Simulation summary

We ran GGA-PBE on ordered Nb0.5Ta0.5SSe (P3m1, No. 156) and found that its electronic density of states near the Fermi level (within about 0.2 eV) is 0.825 states/eV per atom.